{"formula": "SrGa2O4", "sg": "P21/c", "case": "Ga on Sr's site, site 4e at 0.22 0.61 0.23", "xc": "r²SCAN with HSE06 band edges", "transition level above valence band (+1/0) [eV]": 2.79, "transition level below conduction band (+1/0) [eV]": 1.74, "transition level above valence band (0/-1) [eV]": 3.15, "transition level below conduction band (0/-1) [eV]": 1.38}
{"formula": "monoclinic HfZrO₄", "sg": "Pc", "case": "complex of W substituting for Hf and La substituting for Zr, an ordered alloy", "xc": "PBE0", "remark": "some electrons of La_Zr–W_Hf(-4) may be the host's own; some electrons of La_Zr–W_Hf(-5) may be the host's own; La_Zr–W_Hf(-5) may not be converged", "transition level above valence band (-4/-5) [eV]": 5.89}
{"formula": "TeF4", "sg": "P212121", "case": "(102) surface, ending in F over half a plane of F, TeF3 (out of Te2F3), F, F, Te2F2 (out of Te2F3), F, half a plane of F and F, from the bulk band edges", "xc": "r²SCAN+rVV10", "ionization energy [eV]": 8.56}
{"formula": "monoclinic Gd₂SiO₅", "sg": "P2₁/c", "case": "(101̄) surface plane, O-terminated, with 2 O beneath, from the bulk band edges", "xc": "HSE", "ionization energy [eV]": 7.52}
{"formula": "cubic GaAl₃As₄", "sg": "P4̄3m", "case": "Mg substituting for Ga", "xc": "HSE", "transition level above valence band (0/-1) [eV]": 0.07, "transition level below conduction band (0/-1) [eV]": 1.82}
{"formula": "h-BN", "case": "complex of B on the N site and B on the N site", "xc": "HSE", "remark": "B_N(+1) may not be converged", "binding energy (positive if they attract) (Fermi level at the valence band's top) [eV]": 2.78}
{"formula": "monoclinic HfO2", "sg": "P21/c", "case": "Ca on Hf's site next to interstitial H", "xc": "HSE", "remark": "the host may rearrange around Ca_Hf–H_i(+1)", "metastable transition level above valence band (+1/0) [eV]": 1.13, "metastable transition level below conduction band (+1/0) [eV]": 4.56}
{"formula": "tilasite (CaMg(AsO₄)F)", "case": "Mg monovacancy", "xc": "r²SCAN with HSE06 band edges", "emission width at 300 K (electron capture at charge -1) [eV]": 0.78}
{"formula": "orthorhombic Li₃BS₃", "sg": "Pnma", "case": "Si substituting for B", "xc": "r²SCAN with HSE06 band edges", "zero phonon line (electron capture at charge +1) [eV]": 2.17, "relaxation energy (electron capture at charge +1) [eV]": 1.28, "mean phonon energy (electron capture at charge +1) [meV]": 29, "lower bound on the Huang Rhys factor (electron capture at charge +1)": 43.6, "classical barrier to nonradiative capture (electron capture at charge +1) [eV]": 0.16, "emission peak if radiative (electron capture at charge +1) [eV]": 0.89}
{"formula": "monoclinic ZrO₂", "case": "complex of Y substituting for Zr and Hf substituting for Zr", "xc": "HSE", "transition level above valence band (+1/0) [eV]": 0.30, "transition level below conduction band (+1/0) [eV]": 4.91, "transition level above valence band (0/-1) [eV]": 0.48, "transition level below conduction band (0/-1) [eV]": 4.73}
{"formula": "B1 LaP", "case": "H in an interstitial position, in the growth that favours it most", "xc": "r²SCAN+rVV10 with HSE06 band edges", "formation energy with Fermi level at valence band top (charge +1) [eV]": 0.55, "formation energy with Fermi level at valence band top (charge 0) [eV]": 0.67}
{"formula": "triclinic AmSe₂I₂", "sg": "P1̄", "xc": "r²SCAN+rVV10", "net moment [μB/atom]": 0.00}
{"formula": "tetragonal Cu₂MoSe₄", "sg": "P4̄2m", "case": "F substituting for Se, in the growth that favours it most", "xc": "r²SCAN+rVV10 with HSE06 band edges", "remark": "further charges may be stable", "formation energy with Fermi level at valence band top (charge +1) [eV]": 0.92, "formation energy with Fermi level at valence band top (charge -1) [eV]": 3.12}
{"formula": "Cu2MgSiSe3S", "sg": "Cm", "case": "Se on S's site, in the growth that favours it most", "xc": "r²SCAN with HSE06 band edges", "formation energy with Fermi level at valence band top (charge 0) [eV]": -0.04, "formation energy with Fermi level at valence band top (charge -2) [eV]": 5.27}
{"formula": "hexagonal Mg₃Ir", "sg": "P6₃cm", "case": "(101̄1) surface plane, Ir-terminated, with 2 Mg beneath", "xc": "r²SCAN", "work function [eV]": 3.73}
{"formula": "orthorhombic Gd₂ZrO₅", "sg": "Cmcm", "case": "(001) surface plane, Gd-terminated, with O beneath, from the bulk band edges", "xc": "HSE", "electron affinity [eV]": -0.61}
{"formula": "monoclinic Ga₂O₃", "case": "complex of a Ga monovacancy and Be substituting for Ga", "xc": "HSE", "remark": "Be_Ga–v_Ga can rearrange into a lower defect", "net spin moment (charge -2) [μB]": 2, "net spin moment (charge -3) [μB]": 1}
{"formula": "Sc5Rh4Si10", "sg": "P4/mbm", "case": "(221) surface, ending in 2 Si over Sc and, on the other side, ending in ScSi4 over 3 Si", "xc": "r²SCAN", "mean surface energy [J/m²]": 1.54, "mean tensile surface stress averaged over directions [N/m]": 1.1}
{"formula": "CoSn2", "sg": "I4/mcm", "case": "(110) surface, ending in half a plane of Sn over Sn", "xc": "r²SCAN", "work function [eV]": 4.62}
{"formula": "orthorhombic AgIn₂SbTe₂", "sg": "Cmc2₁", "case": "vanadium substituting for In, in the growth that favours it most", "xc": "r²SCAN+rVV10 with HSE06 band edges", "remark": "further charges may be stable", "formation energy with Fermi level at valence band top (charge 0) [eV]": 0.97, "formation energy with Fermi level at valence band top (charge -1) [eV]": 1.48, "formation energy with Fermi level at valence band top (charge -2) [eV]": 2.58}
{"formula": "AgGaTeS", "sg": "Cc", "case": "(221) surface, ending in AgS over AgGa2Te2S, from the bulk band edges", "xc": "HSE", "electron affinity [eV]": 4.12}
{"formula": "cubic LaTi₂Al₂₀", "sg": "Fd3̄m", "case": "(111) surface plane, terminated by 3 Al, with 3 Al and 6 Al beneath", "xc": "r²SCAN", "work function [eV]": 4.53}
{"formula": "cubic perovskite SrNbO3", "sg": "Pm-3m", "case": "dilute Al solute", "xc": "r²SCAN", "remark": "it replaces Nb; with a chemical potential of -0.12 eV for the replaced atom", "heat of solution from its element [eV]": -1.71}
{"formula": "V₀.₇₅Ti₀.₂₅N", "sg": "Fm3̄m", "case": "random substitutional alloy", "xc": "r²SCAN", "mean nearest neighbour distances (V–N) [Å]": 2.09, "mean nearest neighbour distances (Ti–N) [Å]": 2.08}